Simulation summary

the reaction Al(CH3)I* → AlI* + CH3* on Mo(110) was studied in harmonic transition-state theory on rev-vdW-DF2 (remark: this method missed its lab check on barriers; no saddle, as the path falls straight to the products), where its log10 of the reverse rate constant in s⁻¹ at 300 °C, per site at unit coverages equals 3.4.